{"formula": "TaW2Mo8", "sg": "C2/m", "case": "(110) surface, 12.4 Å film", "xc": "r²SCAN+SOC", "N(E) within ~0.2 eV of E_F [states/eV per atom]": 0.673}
{"formula": "AuCuRb2I2Br4", "sg": "Fmmm, no. 69", "xc": "LDA", "effective mass of electrons [m₀]": 0.46}
{"formula": "Ag6Au2Sb", "case": "(010)-cut slab, about 13 Å thick (on the ordered crystal's own axes), with Mg for the outermost Ag", "xc": "r2SCAN", "work function Φ [eV]": 3.40}
{"formula": "RhTi2", "sg": "I4/mmm, no. 139", "xc": "PBEsol", "N(E) within ~0.2 eV of E_F [states/eV per atom]": 0.480, "mean Fermi velocity ⟨v_F⟩ [10⁵ m/s]": 4.055}
{"formula": "NiAuAgIn2", "sg": "P3m1", "case": "neutral In vacancy (next to 3 Ag, 3 Au, 3 In and 2 Ni), 30-atom cell", "xc": "PBEsol", "N(E) within ~0.4 eV of E_F [states/eV per atom]": 0.507}
{"formula": "Mg2IrZn2", "sg": "C2/c", "xc": "PBEsol", "volume [Å³ per atom]": 15.4}
{"formula": "CsH6AsC2Se2", "sg": "C2/c, no. 15", "case": "neutral As vacancy, 48-atom cell", "xc": "PBEsol", "net spin magnetisation per cell [μ_B]": 1, "maximum site-projected spin moment [μ_B]": 0.185}
{"formula": "Al2Y6N(111) slab", "sg": "Fm-3m, no. 225", "case": "16.4 Å film", "xc": "r2SCAN", "N(E) within ~0.2 eV of E_F [states/eV per atom]": 0.903}
{"formula": "Nb8N", "sg": "P42/mnm, no. 136", "case": "substitutional W on the Nb site (14-fold site), 1 in 32", "xc": "OFR2", "N(E) within ~0.4 eV of E_F [states/eV per atom]": 0.863}
{"formula": "NbZrHf2N4(11-20) slab", "sg": "P-6m2, no. 187", "case": "4.6 Å film", "xc": "HSE06", "work function Φ [eV]": 3.84}
{"formula": "Ti3TaIn2", "sg": "P4/mmm", "case": "(110) surface, 4.6 Å film", "xc": "r2SCAN", "N(E) within ~0.2 eV of E_F [states/eV per atom]": 1.391}
{"formula": "ZrCo4Au", "sg": "F-43m", "case": "neutral Au vacancy, 24-atom cell", "xc": "HSE12", "remark": "doubtful", "net spin magnetisation per cell [μ_B]": 26.91}